DFT results

Q: What does r2SCAN give for Y3 Zn1 (Pm-3m)?
A: The enthalpy of formation is 0.0 eV/atom.

Task: estimate the r2SCAN result for MgBeSi2N4 (P21).
Answer: calculated band gap 5.6 eV

Q: What does r2SCAN give for antiperovskite Sc₃AlC (Pm-3m)?
A: The rigidity modulus is 90.4 GPa and the E is 211 GPa.

Task: estimate the r2SCAN result for Fe4GeN5 (I-4).
Answer: enthalpy of formation -0.1 eV/atom